First-principles data

DFT-r2SCAN gives Sb substituting for Sn (next to 4 S and 2 Se) in ZrSnS3Se (space group C2/m) (1 in 4) a calculated gap between filled and empty levels of 0.000 eV. r2SCAN0 predicts that a neutral Cu interstitial defect in monoclinic Fe2P2O7 (space group No. 14) (periodic cell with 44 atoms) has a calculated gap between filled and empty levels of 2.523 eV, a net spin moment of the cell of 31 μB and a largest spin moment on one atom of 3.630 μB.